DFT results

At the PBEsol level, Na2SnCSiO7 [P2_1/m] shows an electron effective mass m* of 0.59 m₀.
At the revPBE level, Ba3ZrHf2O9 [P4/mmm] (+1.5% uniaxial deformation along [001]) shows an electron effective mass m* of 0.49 m₀.